First-principles data

Q: What does r2SCAN give for a neutral La-on-Ga antisite (site 2 of 3) in La2Ir3AgGa4 (P-4m2) (30-atom cell)?
A: The near-Fermi-level density of states (DOS, window half-width ≈ 0.4 eV) is 0.583 states/eV per atom.

Q: What does HSE06 give for a neutral indium vacancy (V_{In}) (site 4 of 6) in As₃In₆P₂Sb (P3m1) (36-atom cell, μi = μi(pure element)) (remark: doubtful: it includes the strain energy of another functional's geometry)?
A: The formation enthalpy is -0.1 eV.

Q: What does WC give for Br₅ClLa₄ (C2/m) (remark: doubtful: it includes the strain energy of another functional's geometry)?
A: The formation energy per atom is -1.8 eV/atom.

Q: What does LDA give for the (1 0 1) surface plane of NiPTa₄ (P4/mcc) (5.7 Å thick layer)?
A: The near-Fermi-level density of states (DOS, window half-width ≈ 0.2 eV) is 1.092 states/eV per atom.